DFT results

At the PBE0-D3(BJ)/SMD//B3LYP-D4 level, the Ge-Ge bond-breaking attack of OH⁻(aq) on the Ge(GeH3)3-GeH3 cluster model of germanium (3 further explicit waters, etchant at 1 mol/L, direct path with no adduct) (remark: this method missed its lab check) shows a Gibbs energy of the reactant complex relative to the separated reactants (25 °C) of 29.3 kJ/mol, a Gibbs energy of the first transition state relative to the separated reactants (Ge-O forms, Ge-Ge breaks and H transfer, 25 °C) of 98.1 kJ/mol, a Gibbs energy of the intermediate relative to the separated reactants (with the bond broken and a new group on the center, 25 °C) of 100.4 kJ/mol, a Gibbs energy of the second transition state relative to the separated reactants (H transfer, 25 °C) of 118.8 kJ/mol and a Gibbs energy of the product complex relative to the separated reactants (25 °C) of 55.8 kJ/mol.

According to ωB97M-V/SMD//B3LYP-D4, the aqueous Si(OH)3-CH2SiH3 + HF2⁻ reaction (Si-C bond broken, SiC or SiCO cluster model) (3 further explicit waters, etchant at 1 mol/L, associative path) (remark: this method missed its lab check) has a Gibbs energy of the reactant complex relative to the separated reactants (25 °C) of 19.7 kJ/mol, a Gibbs energy of the first transition state relative to the separated reactants (Si-F forms, 25 °C) of 58.5 kJ/mol, a Gibbs energy of the intermediate relative to the separated reactants (adduct, 25 °C) of 35.4 kJ/mol, a Gibbs energy of the second transition state relative to the separated reactants (Si-C breaks and 3 H transfers, 25 °C) of 142.9 kJ/mol and a Gibbs energy of the product complex relative to the separated reactants (25 °C) of -84.4 kJ/mol.

According to LC-ωPBE-D3(BJ)/SMD//B3LYP-D4, neutral Ge–Si bond hydrolysis in GeH(GeH3)2–SiH3 (SiGe cluster model) in water (3 further explicit waters, in pure water, direct path with no adduct) (remark: this method missed its lab check) has a Gibbs energy of the reactant complex relative to the separated reactants (25 °C) of 18.7 kJ/mol, a Gibbs energy of the first transition state relative to the separated reactants (Ge-O forms and Ge-Si breaks, 25 °C) of 215.9 kJ/mol, a Gibbs energy of the intermediate relative to the separated reactants (with the bond broken and a new group on the center, 25 °C) of 195.0 kJ/mol and a Gibbs energy of the product complex relative to the separated reactants (25 °C) of 35.1 kJ/mol.

At the ωB97M-V/SMD//B3LYP-D4 level, the aqueous oxidation of the In-As bond of In(OH)2(H2O)-AsH2 (a cluster model of InAs) by H2O2 with H3O⁺ (3 further explicit waters, etchant at 1 mol/L, its parts already together, multistep oxidation) (remark: this method missed its lab check; includes the metal's uptake of water; the metal may hold too few waters) shows a Gibbs energy of the reactant complex relative to the separated reactants (25 °C) of -57.3 kJ/mol, a Gibbs energy of the first intermediate relative to the separated reactants (with the bond whole and no new group other than water on the metal after the oxidant has split, 25 °C) of -300.6 kJ/mol, a Gibbs energy of the second transition state relative to the separated reactants (2 H transfers, 25 °C) of -293.9 kJ/mol, a Gibbs energy of the second intermediate relative to the separated reactants (with the bond whole and no new group other than water on the metal after the oxidant has split, 25 °C) of -321.6 kJ/mol, a Gibbs energy of the third transition state relative to the separated reactants (In-O forms, 25 °C) of -308.4 kJ/mol and a Gibbs energy of the third intermediate relative to the separated reactants (with the bond whole and a new group other than water on the metal after the oxidant has split, 25 °C) of -323.0 kJ/mol.

According to DLPNO-CCSD(T)/CBS//B3LYP-D4 plus ωB97M-V/SMD solvation, the aqueous cleavage of the Si-Ge bond of SiH2(GeH3)-GeH3 (a cluster model of SiGe) by water (3 further explicit waters, in pure water, associative path) (remark: this method missed its lab check) has a Gibbs energy of the reactant complex relative to the separated reactants (25 °C) of 22.8 kJ/mol, a Gibbs energy of the first intermediate relative to the separated reactants (adduct, 25 °C) of 126.5 kJ/mol, a Gibbs energy of the second transition state relative to the separated reactants (Si-Ge breaks, 25 °C) of 131.0 kJ/mol, a Gibbs energy of the second intermediate relative to the separated reactants (with the bond broken and a new group on the center, 25 °C) of 110.1 kJ/mol, a Gibbs energy of the third transition state relative to the separated reactants (2 H transfers, 25 °C) of 110.9 kJ/mol and a Gibbs energy of the product complex relative to the separated reactants (25 °C) of -27.5 kJ/mol.

According to PBE0-D3(BJ)/SMD//B3LYP-D4, acid hydrolysis of the Si–N bond in the SiCN cluster model Si(NH2)3-NHSi(CH3)3 by aqueous H3O⁺ (3 further explicit waters, etchant at 1 mol/L, associative path) (remark: this method missed its lab check) has a Gibbs energy of the reactant complex relative to the separated reactants (25 °C) of -36.7 kJ/mol, a Gibbs energy of the first transition state relative to the separated reactants (Si-O forms, 25 °C) of -14.8 kJ/mol, a Gibbs energy of the first intermediate relative to the separated reactants (adduct, 25 °C) of -20.2 kJ/mol, a Gibbs energy of the second transition state relative to the separated reactants (H transfer, 25 °C) of -7.8 kJ/mol, a Gibbs energy of the second intermediate relative to the separated reactants (adduct, 25 °C) of -10.5 kJ/mol and a Gibbs energy of the third transition state relative to the separated reactants (2 H transfers, 25 °C) of -12.4 kJ/mol.

According to LC-ωPBE-D3(BJ)/SMD//B3LYP-D4, the aqueous cleavage of the Si-N bond of Si(CH3)2(NH2)-NHSiH3 (a cluster model of SiCN) by water (3 further explicit waters, in pure water, direct path with no adduct) (remark: this method missed its lab check) has a Gibbs energy of the reactant complex relative to the separated reactants (25 °C) of 15.3 kJ/mol, a Gibbs energy of the transition state relative to the separated reactants (Si-O forms, Si-N breaks and H transfer, 25 °C) of 116.6 kJ/mol and a Gibbs energy of the product complex relative to the separated reactants (25 °C) of -13.7 kJ/mol.

According to PBE0-D3(BJ)/SMD//B3LYP-D4, the aqueous cleavage of the Ti-N bond of Ti(OH)3-NHTi(OH)3 (a cluster model of the oxidised surface of a nitride of Ti) by water (3 further explicit waters, in pure water, hydrolysis) (remark: this method missed its lab check; includes the metal's uptake of water; the metal may hold too few waters; forms with a further bridge, which can be much lower, were left out) has a Gibbs energy of the reactant complex relative to the separated reactants (25 °C) of -17.1 kJ/mol, a Gibbs energy of the transition state relative to the separated reactants (Ti-N breaks, 25 °C) of 0.7 kJ/mol and a Gibbs energy of the product complex relative to the separated reactants (25 °C) of -60.6 kJ/mol.